First-principles data

| Compound | Space group | Method | Volume [Å³ per atom] |
|---|---|---|---|
| Co2Al3 | P-3m1, trigonal | DFT-r2SCAN | 13.4 |
| Sc2OSeF2 | R-3m, rhombohedral | SevenNet-l3i5 (machine-learned potential) | 13.7 |